Calculated properties

We ran r2SCAN on an O vacancy with added 2 H near the interface of amorphous Al2O3 on amorphous InGaZnO4 (2.5 Å into the amorphous InGaZnO4 from interface 2) (remark: one site in one model; a nearby site is lower; a lower state of another sort isn't counted; a lower structure may be missing; the passivant doesn't stay bonded at the defect; includes a wider rearrangement of the stack; an unsure charge correction; not checked against measurements) and found that its passivation reaction energy (negative if exothermic) exchanging atoms with H2 molecules (Fermi level at mid-gap of amorphous InGaZnO4) is -2.64 eV. When an O vacancy with added H near the interface of amorphous Al2O3 on amorphous InGa3Zn2O8 (1.2 Å into the amorphous Al2O3 from interface 1) is calculated with HISS (remark: one site in one model; a nearby site is lower; a lower state of another sort isn't counted; includes a wider rearrangement of the stack; a lower structure may be missing; the passivant doesn't stay bonded at the defect; its depth differs with its charge; not checked against measurements), the passivation reaction energy (negative if exothermic) exchanging atoms with H2 molecules (Fermi level at mid-gap of amorphous InGa3Zn2O8) is -1.95 eV. When substitutional N on an O site with added H near the amorphous HfO<sub>2</sub>/amorphous InGaZn<sub>4</sub>O<sub>7</sub> interface (6.7 Å into the amorphous InGaZn4O7 from interface 1) is calculated with HISS (remark: one site in one model; includes a wider rearrangement of the stack; the passivant doesn't stay bonded at the defect; its depth differs with its charge; not checked against measurements), the passivation reaction energy (negative if exothermic) exchanging atoms with H2 molecules (Fermi level at mid-gap of amorphous InGaZn4O7) is -1.96 eV. When V_O with 2 added H near the a-HfO<sub>2</sub>/a-In<sub>2</sub>O<sub>3</sub> interface (6.5 Å into the amorphous In2O3 from interface 1) is calculated with HISS (remark: one site in one model; a lower structure may be missing; the passivant doesn't stay bonded at the defect; a nearby site is lower; a lower state of another sort isn't counted; includes a wider rearrangement of the stack; an unsure charge correction; not checked against measurements), the passivation reaction energy (negative if exothermic) exchanging atoms with H2 molecules (Fermi level at mid-gap of amorphous In2O3) is -5.68 eV. We ran r2SCAN on a Si dangling bond (backed by three O) with added H near the interface of nitrided SiO2 on Si0.75Ge0.25(110) strained to Si (6.1 Å into the amorphous SiO2 from interface 1) (remark: one site in one model; a lower structure may be missing; the same calculation in HSE06 missed its lab check) and found that its passivation reaction energy (negative if exothermic) exchanging atoms with H2 molecules (Fermi level at mid-gap of Si0.75Ge0.25) is -1.88 eV. We ran HISS on a Si dangling bond (backed by three N) with added H near the interface of SiO2 on Si3N4 (2.0 Å into the amorphous Si3N4 from interface 1) (remark: one site in one model; a lower structure may be missing; not checked against measurements) and found that its passivation reaction energy (negative if exothermic) exchanging atoms with H2 molecules (Fermi level at mid-gap of amorphous Si3N4) is -1.92 eV. When an O vacancy with added 2 H near the interface of HfO2 on Si(001) (0.3 Å into the amorphous HfO2 from interface 1, the upper (001) face of Si against HfO2) is calculated with r2SCAN (remark: one site in one model; the defect moves or rebonds away from this site; a nearby site is lower; not checked against measurements), the passivation reaction energy (negative if exothermic) exchanging atoms with H2 molecules (Fermi level at mid-gap of Si) is -0.56 eV. When an extra H atom at the dangling bond of a Si atom bound to three C atoms in the vicinity of the SiO<sub>2</sub>/4H-SiC(1-100) interface (0.4 Å into the 4H-SiC from interface 2) is calculated with r2SCAN (remark: one site in one model; a lower structure may be missing; the same calculation in HSE06 missed its lab check), the passivation reaction energy (negative if exothermic) exchanging atoms with H2 molecules (Fermi level at mid-gap of 4H-SiC) is -0.82 eV. We ran HSE06 on an O vacancy with added H near the interface of amorphous HfO2 on amorphous InGaZnO4 (5.7 Å into the amorphous HfO2 from interface 1) (remark: one site in one model; a lower structure may be missing; the passivant doesn't stay bonded at the defect; includes a wider rearrangement of the stack; not checked against measurements) and found that its passivation reaction energy (negative if exothermic) exchanging atoms with H2 molecules (Fermi level at mid-gap of amorphous InGaZnO4) is -2.33 eV. We ran HISS on near-interfacial V_O defect with one H atom added, a-Al<sub>2</sub>O<sub>3</sub> on a-In<sub>3</sub>GaZn<sub>2</sub>O<sub>8</sub> (0.4 Å into the amorphous Al2O3 from interface 2) (remark: one site in one model; a nearby site is lower; a lower state of another sort isn't counted; includes a wider rearrangement of the stack; a lower structure may be missing; the passivant doesn't stay bonded at the defect; its depth differs with its charge; not checked against measurements) and found that its passivation reaction energy (negative if exothermic) exchanging atoms with H2 molecules (Fermi level at mid-gap of amorphous In3GaZn2O8) is -1.17 eV. When an O dangling bond (backed by one Si) with added H near the interface of SiO2 on Si(001) (model 3) (5.4 Å into the amorphous SiO2 from interface 1) is calculated with r2SCAN (remark: one site in one model; a lower structure may be missing; the same calculation in HSE06 missed its lab check), the passivation reaction energy (negative if exothermic) exchanging atoms with H2 molecules (Fermi level at mid-gap of Si) is -2.28 eV. When V_O with 2 added H near the a-Al<sub>2</sub>O<sub>3</sub>/a-InGaZn<sub>4</sub>O<sub>7</sub> interface (0.2 Å into the amorphous Al2O3 from interface 1) is calculated with r2SCAN (remark: one site in one model; a nearby site is lower; a lower state of another sort isn't counted; a lower structure may be missing; its depth differs with its charge; not checked against measurements), the passivation reaction energy (negative if exothermic) exchanging atoms with H2 molecules (Fermi level at mid-gap of amorphous InGaZn4O7) is -0.94 eV. We ran HSE06 on a Ge dangling bond (backed by two Si and one Ge) with added H near the interface of SiO2 on relaxed Si0.25Ge0.75(001) (0.9 Å into the Si0.25Ge0.75 from interface 1) (remark: one site in one model; a lower structure may be missing; this method missed its lab check) and found that its passivation reaction energy (negative if exothermic) exchanging atoms with H2 molecules (Fermi level at mid-gap of Si0.25Ge0.75) is -0.79 eV. When near-interfacial V_O defect with one H atom added, a-SiO<sub>2</sub> on a-InGaZnO<sub>4</sub> (1.6 Å into the amorphous SiO2 from interface 1) is calculated with HISS (remark: one site in one model; the passivant doesn't stay bonded at the defect; an unsure charge correction; not checked against measurements), the passivation reaction energy (negative if exothermic) exchanging atoms with H2 molecules (Fermi level at mid-gap of amorphous InGaZnO4) is -1.26 eV. When a Se vacancy with added 2 H near the interface of amorphous HfO2 on monolayer WSe2 (1.6 Å into the monolayer WSe2 from interface 1) is calculated with HISS (remark: one site in one model; not checked against measurements), the passivation reaction energy (negative if exothermic) exchanging atoms with H2 molecules (Fermi level at mid-gap of monolayer WSe2) is -0.59 eV. We ran HSE06 on substitutional N on an O site with added H near the amorphous HfO<sub>2</sub>/amorphous InGa<sub>3</sub>Zn<sub>2</sub>O<sub>8</sub> interface (6.4 Å into the amorphous InGa3Zn2O8 from interface 1) (remark: one site in one model; the passivant doesn't stay bonded at the defect; not checked against measurements) and found that its passivation reaction energy (negative if exothermic) exchanging atoms with H2 molecules (Fermi level at mid-gap of amorphous InGa3Zn2O8) is -2.33 eV.